Computed values

Q: What does r²SCAN give for Ta11W (space group Cmmm) (+1.5% biaxial strain in the (001) plane)?
A: The d_max from W to its first coordination shell is 2.847 Å and the lattice strain perpendicular to the (001) planes is -1.635 %.

Q: What does r²SCAN give for WNi2 (space group Cmcm) (-2% isotropic strain within the (001) plane)?
A: The d_max from W to its first coordination shell is 2.593 Å and the lattice strain perpendicular to the (001) planes is 1.337 %.

Task: estimate the r²SCAN result for W2Mo2Ni (space group P1) (-0.75% isotropic strain within the (001) plane).
Answer: d_max from W to its first coordination shell 3.180 Å and lattice strain perpendicular to the (001) planes 1.026 %

Q: What does r²SCAN give for CrWN2 (space group Pmm2) (-0.8% isotropic strain within the (001) plane)?
A: The d_max from W to its first coordination shell is 2.129 Å and the lattice strain perpendicular to the (001) planes is 0.492 %.